Rb2Ba2OTe2 in I4/mmm, #139 / r2SCAN meta-GGA / K0: 25 GPa
BeSnAsP in Cc, #9 / r2SCAN meta-GGA / K0: 73 GPa
Fe4Ga2O9 in P-3c1, #165 / r2SCAN meta-GGA / K0: 219 GPa
Co13Ga3 in Amm2, #38 / r2SCAN meta-GGA / K0: 185 GPa
Li8Mn3Si4O15 in P2_1, #4 / r²SCAN+U / K0: 89 GPa
Mg14Cd4Ni3O21 in C2/m, #12 / r²SCAN+U / K0: 167 GPa
NaCr3O8 in C2/m, #12 / r²SCAN+U / K0: 45 GPa
LuMn2Al4 in I4/mmm / r2SCAN meta-GGA / K0: 84 GPa